P2/c YTaO4(001) on Cmcm Ta3N5(110) by r2SCAN+rVV10 => work of interfacial separation 1.49 J/m2, shortest distance across the interface 2.12 Å, interface dipole potential -0.548 eV
orthorhombic Pd3Te2(010)/cubic NaCl(100) by r2SCAN+rVV10 with HSE06 band edges (remark: this method failed a lab check: a barrier's change between two metals on one substrate) => φ_Bn 2.76 eV, φ_Bp 3.92 eV